First-principles data

DFT (LDA) run on MgSnGe2O4 (space group No. 38) (remark: doubtful: the cell and its end members may not have kept one structure) finished: energy of mixing ΔE_mix (reference states: MgSn3O4 and MgGe3O4, both in space group Amm2) = 20.84 meV/atom